According to optB88-vdW//rev-vdW-DF2, cyclo[CCHCH(O)CH₂CH₂CH](ads) + O(ads) → cyclo[CCCH₂CH₂CH(O)CH](ads) + OH(ads) on Ru(0001) (remark: not checked against measurements) has a reaction energy relative to isolated adsorbed species, without coadsorbate interactions of 0.65 eV.
At the RPBE//rev-vdW-DF2 level, the H-transfer step from adsorbed SiHCH₃ to the Mo(110) surface, SiHCH₃* → SiCH₃* + H* (remark: not checked against measurements) shows a reaction energy relative to isolated adsorbed species, without coadsorbate interactions of -0.37 eV.
According to HSE06-D3(BJ)//r2SCAN+rVV10, the reaction O-H* + Ru(EtCp)(NC4H4) → O-Ru(EtCp)* + pyrrole (Ru(EtCp)(NC4H4) = (ethylcyclopentadienyl)(pyrrolyl)ruthenium) at a full inhibitor layer of (dimethylamino)trimethylsilane (bound by SiMe3(NMe2) + H* → SiC3H9* + C2H7N; 0.7 per nm²) on SiOCH model surface of methylated a-SiO₂ (2.8 Si-CH₃/nm², 1.4 OH/nm²) (A = 1.45 nm² per cell) (remark: not checked against measurements; one patch of a glass that a learned potential made; the slab may have a lower form) has a ΔE_rxn (separated reactants → adsorbed products) of 0.53 eV and a net reaction energy with reactants and products at infinite separation of 1.44 eV.